Computed values

Zr2B3 in Cmcm was studied in PET-MAD-S 1.6 (machine-learned potential), where its formation energy equals -0.98 eV/atom.
Within DFT-PBEsol, Fe4Pt in I4/m (spins 120° spiral) is found to have a magnetization M of 0.00 μB/atom.